Q: What does rSCAN give for CoCuYP₂ (I4̄m2) (uniaxially strained by -3% along [001])?
A: The density of electronic states g(E) within roughly 0.2 eV on either side of the Fermi level is 0.332 states/eV per atom.